Computed values

formula; case; functional; remark; relative energy (wurtzite phase = 0) [meV per formula unit]
zinc blende ZnO with La on 8.33% of the cation sites and compensating vacancies on 4.17% of the cation sites; stress-free, one quasi-random Zn42La4O48 cell; HSE06 on r2SCAN+rVV10 geometries; not checked against measurements; 8.2